Computed values

| Crystal | Symmetry | Functional | Incompressibility [GPa] |
|---|---|---|---|
| Cs3ScSi2O6F2 | P-3m1 | r2SCAN | 63 |
| LiAlSi2C3 | Cmc21 | r2SCAN | 184 |
| Mo3FeNi2C | Fd-3m | r2SCAN | 241 |
| K2Na2InAl3Bi4Sb12 | Pm | r2SCAN+rVV10 | 25 |
| Cu2BeSiSe4 | I-4 | PBEsol | 79 |
| V3O4 | I-43m | r2SCAN | 124 |
| Hf3Ti4GeO16 | P2/c | r2SCAN | 179 |
| Cu6As4S9 | P21 | r2SCAN+rVV10 | 69 |
| CdInPS | R3m | r2SCAN+rVV10 | 66 |
| Sn3Ge4Si | P-43m | r2SCAN+rVV10 | 63 |
| YTc3Si2 | Cmcm | r2SCAN+rVV10 | 173 |
| TaW | Imma | r2SCAN | 255 |